Simulation summary

According to DFT-HSE06, In replacing Zr (In(Zr)) in m-ZrO2 has a d_min(In–O), q = +1 of 2.10 Å and a distance of the In atom from the lattice site, charge +1 of 0.22 Å.